[HSE] SiO2 on the polar planes of SiC (4H polytype, model 3), C atom (bonded to 4 Si at 1.88 Å; 6.4 Å into the 4H-SiC from the interface at the Si face (0001) of 4H-SiC) in a stack (remark: one small model of the interface): intrinsic-atomic-orbital (IAO) charge of C (ground state) = -1.06 e